AsCl2PSn2 (#6) was studied in r2SCAN+rVV10, where its formation energy equals -0.5 eV per atom.
Within PBEsol, ordered Zr0.5Ti0.5O2 (#12) is found to have a formation energy of -3.3 eV per atom. In the lab, ZrTiO4 (Pbcn) shows a formation enthalpy of -2024.1 kJ/mol (298 K).
Within LDA, NiO3P (#12) (remark: not the ground state; doubtful: it includes the strain energy of another functional's geometry) is found to have a formation energy of -1.5 eV per atom.
TiSiN2O (Cm) was studied in SevenNet-0 (machine-learned potential), where its formation energy equals -1.8 eV per atom.
Within PBEsol, MoWO6 (P4mm) is found to have a formation energy of -2.1 eV per atom.
A sheet of S4SnV (#10) (1-layer) was studied in LDA, where its formation energy equals -0.6 eV per atom.
Within vdW-DF-cx, a sheet of GeBiSbTe4 (R3m) (1 layer) (remark: doubtful: it includes the strain energy of another functional's geometry) is found to have a formation energy of -0.1 eV per atom.
Within PBEsol+D3(BJ), AgAuTe (#63) (remark: doubtful: it includes the strain energy of another functional's geometry) is found to have a formation energy of 0.3 eV per atom.